Simulation summary

Crystal & Space group & Case & Theory & Result \\
\hline
rhombohedral NaAgYInI6 & R3, #146 & -1% biaxial strain in the (0001) plane & PBEsol & lowest Γ-point phonon frequency excluding acoustic modes (imaginary reported as negative) 25.59 cm^-1 \\
trigonal Al6PSb5 & P3m1, #156 & - & PBEsol & lowest Γ-point phonon frequency excluding acoustic modes (imaginary reported as negative) 31.97 cm^-1; lattice thermal conductivity at room temperature, averaged over x, y and z 18.16 W/m·K; lattice contribution to the thermal conductivity normal to the c axis at room temperature 20.50 W/m·K; directionally averaged lattice thermal conductivity at room temperature without isotope scattering 18.41 W/m·K \\
monoclinic Ta5Mo & C2/m, #12 & - & PBEsol & lowest Γ-point phonon frequency excluding acoustic modes (imaginary reported as negative) 107.1 cm^-1 \\
tetragonal Rb3KSe2 & P-4m2, #115 & - & PET-OMat-S (machine-learned potential) & lowest Γ-point phonon frequency excluding acoustic modes (imaginary reported as negative) 46.24 cm^-1; lattice thermal conductivity at room temperature, averaged over x, y and z 1.057 W/m·K; lattice contribution to the thermal conductivity normal to the c axis at room temperature 1.092 W/m·K; lattice contribution to the c-axis thermal conductivity at room temperature 0.986 W/m·K; directionally averaged lattice thermal conductivity at room temperature without isotope scattering 1.059 W/m·K \\